DFT results

## stannite Cu2HgSiTe4 in I-42m, no. 121, +3% biaxial strain in the (110) plane, other dimensions held
DFT-HSE06 results
computed energy band gap: 0.64 eV

## monoclinic Cd2 Se3 Sn2 Te1 in Pm, no. 6
DFT (LDA) results
density of electronic states g(E) within roughly 0.2 eV on either side of the Fermi level: 0.110 states/eV per atom

## CsTl2I3 in P-3m1
DFT-PBEsol results
Θ_D (elastic): 97.22 K

## monoclinic Ga1 In3 Se2 Y4 in Pm, no. 6, +0.8% uniaxial strain along [010]
DFT-HSE06 results
computed energy band gap: 0.00 eV

## rhombohedral Al2 C1 O1 in R-3m, no. 166, +2.25% biaxial strain in the (10-10) plane
DFT-HSE06 results
computed energy band gap: 1.44 eV

## ZrTiSnTe6 in P3m1
r2SCAN+D3(BJ) results
E_f: -0.66 eV atom⁻¹

## tetragonal Cd2 Ga1 Na1 O4 in I-42m, no. 121
RPA@r2SCAN results
E_f: -1.64 eV atom⁻¹

## tetragonal Al4 Ca2 Ga3 Zn1 in P-4m2, no. 115
DFT-PBEsol results
frequency of the lowest Γ-point optical mode (negative values denote imaginary frequencies): 43.77 cm^-1
ab-plane electron-phonon resistivity at 300 K: 17.53 μΩ cm
ρ_ph(300 K) along c: 113.8 μΩ cm
total EPC strength λ: 0.402
electron mean free path λ (300 K): 9.283 nm